Task: estimate the hybrid DFT (HSE06) result for an O vacancy with added Cl near the interface of amorphous SiO2 on amorphous InGaZnO4 (model 2) (1.7 Å into the amorphous SiO2 from interface 1) (remark: one site in one model; one charge is only metastable; a nearby site is lower; a lower state of another sort isn't counted; this method missed its lab check).
Answer: +1/0 trap level above the valence band edge of amorphous InGaZnO4 3.76 eV